Computed values

When originally adsorbate-free Si(100) with buckled dimer rows in p(2×2) order, with 1.7 HCl nm⁻² added by adsorption (lateral cell area of 1.18 nm²) is calculated with rev-vdW-DF2//r²SCAN+rVV10 (remark: r2SCAN+rVV10 missed its lab check on level shifts), the vacuum potential energy step change from the unmodified surface, relative to the deep-slab potential is 0.19 eV.